{"formula": "adsorbed O atom on the Pd(111) surface", "case": "least tightly bound of 6 adsorbed O per cell (10.1 per nm²), on its energetically most favorable site, with the others kept on the surface", "xc": "rev-vdW-DF2", "lowest of the three O normal-mode frequencies in a rigid host [cm-1]": 403, "intermediate frequency among the three frozen-host vibrational modes of the oxygen atom [cm-1]": 406, "largest of the three oxygen vibration frequencies in the rigid-lattice approximation [cm-1]": 447}
{"formula": "atomic oxygen occupying a subsurface interstice of the stepped Ir(211) facet", "case": "adsorbate density 5.5 O nm⁻² (4/cell), lowest-energy position of the weakest-bound atom for depths from 2.15 to 4.3 Å, remaining adsorbates on the surface", "xc": "rev-vdW-DF2", "lowest of the three O normal-mode frequencies in a rigid host [cm-1]": 598, "intermediate frequency among the three frozen-host vibrational modes of the oxygen atom [cm-1]": 631, "largest of the three oxygen vibration frequencies in the rigid-lattice approximation [cm-1]": 646}